With r2SCAN, with independent particles, we obtain for AgCuS3 (C2/c) a k_film(365 nm) of 0.69 and a film refractive index at 365 nm of 2.52.